DFT results

formula, space group, theory, remark, formation energy referenced to the C2/m phases of ThSe₂Cl₂ and LaSe₂Cl₂ [meV/atom]
ThLaSe₄Cl₄, C2, rVV10, doubtful: the cell and its end members may not have kept one structure, -20.92